| crystal | space group | system | theory | remark | result |
|---|---|---|---|---|---|
| InGaSe3 | Cm | wavelength: 850, thickness: 800, diameter: 10, bias: 2.8, gap: HSE06, bands: hse06 | AMSET (on HSE06's bands) | - | electron mobility in the photodiode 234.2 cm²/(V s); mobility μp of holes in the photodiode material 18.2 cm²/(V s) |
| skutterudite Sn3Ir2S3 | - | - | DD-r2SCANH with spin-orbit coupling | - | calculated bandgap 1.32 eV |
| LuAuSn | F-43m | - | DFT (r2SCAN) | - | incompressibility 96 GPa |
| SrCu2Al | P6_3/mmc | - | DFT (r2SCAN) | - | formation enthalpy -0.26 eV/atom |
| Cs2BeGeTe4 (11-2) surface | C2/c | - | r2SCAN+rVV10 | - | surface energy 0.26 J/m² |
| Mg2Ga2(CN2)5 | P1 | - | r2SCANh | - | calculated bandgap 4.19 eV |
| Pt6AsS11 | P2/m | - | DFT (r2SCAN) | - | theoretical density 6.78 g/cm3; energy above the lowest-energy combination of other phases 49 meV atom⁻¹; atomisation energy per atom 4.27 eV/atom |
| ScAl18N17 | P3m1 | - | r2SCAN, from the optical spectrum | - | plasma frequency of the Drude term 2.50 eV |
| Rb4Hf2(O2)F10 | Pnnm | - | r2SCAN+rVV10 | - | formation enthalpy -3.43 eV/atom |
| pseudolyonsite (Cu3V2O8) | - | - | r2SCAN+U | without scattering by spins | r2SCAN+U phonon thermal conductivity in the a direction at 300 K from Boltzmann transport theory 6.95 W/m-K; lattice thermal conductivity along the b axis at 300 K (BTE, r2SCAN+U) 7.50 W/m-K; c-axis lattice thermal conductivity at 300 K from the Boltzmann transport equation with r2SCAN+U 4.22 W/m-K; maximum directional κL at 300 K from the r2SCAN+U phonon Boltzmann transport equation 7.50 W/m-K; average lattice thermal conductivity of the isotopically pure crystal at 300 K (BTE, r2SCAN+U) 5.79 W/m-K |
| Pt2Ga2Al (02-21) surface | P-3m1 | - | DFT (r2SCAN) | - | electron work function 4.35 eV |
| CoOs2P6 | P-1 | - | DFT (r2SCAN) | - | modulus of rigidity 156 GPa; elastic modulus 372 GPa |